r2SCAN+D3(BJ) gives the (101̄1) facet of rhombohedral Y₄RuIr₂ (space group R3̄m) (slab thickness = 8.1 Å) a surface formation energy of 1.67 J/m2.
r²SCAN gives the (101̄0) facet of hexagonal yttrium fluoroselenide (YSeF) (space group P6₃/mmc) (slab thickness = 10.5 Å) a surface formation energy of 0.97 J/m2.
HSE gives the (112̄0) facet of rhombohedral Ni₃AuSn₆ (space group R3̄m) (slab thickness = 8.5 Å) (remark: doubtful: it includes the strain energy of another functional's geometry) a surface formation energy of 0.82 J/m2.
MS1 predicts that the (0 1 0) facet of triclinic Mg₂Pb₂Se₃Te (space group P1) (slab thickness = 4.2 Å) (remark: doubtful: it includes the strain energy of another functional's geometry) has a surface formation energy of 0.19 J/m2.
HSE predicts that the (101̄0) facet of trigonal Mg₆Ir₂Ag (space group P3̄m1) (slab thickness = 7.9 Å) (remark: doubtful: it includes the strain energy of another functional's geometry) has a surface formation energy of 1.36 J/m2.
r²SCAN gives the (0 0 1) facet of tetragonal CaCo₄Sn₆ (space group I4̄2m) (slab thickness = 13.9 Å) a surface formation energy of 1.02 J/m2.
r2SCAN+SOC predicts that the (1 0 0) facet of tetragonal SrScPt₂Zn (space group I4̄m2) (slab thickness = 6.3 Å) (remark: doubtful: it includes the strain energy of another functional's geometry) has a surface formation energy of 1.15 J/m2.
SG4 gives the (101̄0) facet of hexagonal Sc₃ZnAl₃Si₂ (space group P6̄2m) (slab thickness = 17.4 Å) (remark: doubtful: it includes the strain energy of another functional's geometry) a surface formation energy of 1.55 J/m2.
GGA-PBEsol gives the (0 1 0) facet of monoclinic strontium iron niobate (Sr₂FeNbO₆) (space group P2₁/c) (slab thickness = 5.6 Å) (remark: not the ground state) a surface formation energy of 0.90 J/m2.
HSE predicts that the (1 1 0) facet of tetragonal CaY₂Cu (space group P4/mmm) (slab thickness = 7.4 Å) (remark: doubtful: it includes the strain energy of another functional's geometry) has a surface formation energy of 0.79 J/m2.
GGA-PBEsol predicts that the (11-20) surface of Mn2IrN (space group P-6m2) (9.2 Å film) (remark: doubtful) has a surface formation energy of 3.24 J/m2.
rev-vdW-DF2 predicts that the (1 1 0) facet of tetragonal Ti₂NbSb (space group P4/mmm) (slab thickness = 12.2 Å) (remark: doubtful: it includes the strain energy of another functional's geometry) has a surface formation energy of 1.56 J/m2.